Computed values

| compound | space group | functional | remark | highest optical phonon frequency at Γ [cm^-1] |
|---|---|---|---|---|
| SbAlAs2 | No. 156 | DFT (LDA) | without LO-TO splitting | 384 |